Computed values

WTa$_2$B$_2$ in No. 127, (100) surface plane, 15.2 Å film by r2SCAN -> average nearest-neighbour interatomic distance 2.191 Å, vertical distance between the film's topmost and bottommost nuclei 14.03 Å, closest atom–atom distance 1.807 Å
Ga$_7$As$_5$Sb$_2$ in No. 8, neutral v$_\text{Sb}$ center (site 2 of 2), 42-atom cell, from the pure elements by PBEsol -> energy of formation 2.17 eV